DFT results

Task: estimate the r2SCAN+SOC result for the (010) face of orthorhombic Pd5Te in No. 65 (11.5 Å slab).
Answer: density of states within about 0.2 eV of the Fermi level 0.617 states/eV per atom

Task: estimate the HSE06 result for the (11-20) face of trigonal YScPd2Ga2 in No. 164 (6.6 Å slab).
Answer: density of states within about 0.2 eV of the Fermi level 0.563 states/eV per atom

Q: What does HSE06 give for tetragonal Ti4MoC4 in No. 87?
A: The density of states within about 0.2 eV of the Fermi level is 0.343 states/eV per atom.

Q: What does r2SCAN give for the (110) surface of Ru4FeIr4 in I4/mmm (11.3 Å film)?
A: The density of states within about 0.2 eV of the Fermi level is 1.093 states/eV per atom, the spin polarisation near the Fermi level is -1.84 % and the largest spin moment on one atom is 3.005 μB.

Q: What does rev-vdW-DF2 give for the (100) face of orthorhombic Ti4Al in No. 74 (4.4 Å slab)?
A: The density of states within about 0.2 eV of the Fermi level is 2.008 states/eV per atom.

Q: What does PBEsol give for the (100) face of monoclinic Nb2Ti3C5 in No. 12 (8.9 Å slab)?
A: The density of states within about 0.2 eV of the Fermi level is 0.351 states/eV per atom.

Q: What does r2SCAN give for the (001) surface of Zr3Au2Zn4 in C2/m (14.0 Å film)?
A: The density of states within about 0.2 eV of the Fermi level is 0.650 states/eV per atom.

Q: What does SOGGA give for the (11-20) surface of Mg2Y3In in P-3m1 (10.6 Å film)?
A: The density of states within about 0.2 eV of the Fermi level is 1.141 states/eV per atom.